DFT results

r2SCAN predicts that Sr$_{2}$Al$_{3}$Sn (R$\bar{3}$m) has a reflectivity at 450 nm of 55 %, a reflectivity at 550 nm of 59 %, a reflectivity at 633 nm of 64 % and a reflectivity at 650 nm of 65 %.
r2SCAN predicts that LaIr$_{2}$Ge$_{2}$ (P4/nmm) has a reflectivity at 450 nm of 43 %, a reflectivity at 550 nm of 49 %, a reflectivity at 633 nm of 51 % and a reflectivity at 650 nm of 51 %.
r2SCAN predicts that La$_{2}$PdCu (Amm2) has a reflectivity at 450 nm of 39 %, a reflectivity at 550 nm of 52 %, a reflectivity at 633 nm of 53 % and a reflectivity at 650 nm of 54 %.
r2SCAN+rVV10 predicts that Ta$_{2}$PtTe$_{6}$ (C2/m) has a reflectivity at 450 nm of 35 %, a reflectivity at 550 nm of 35 %, a reflectivity at 633 nm of 37 % and a reflectivity at 650 nm of 37 %.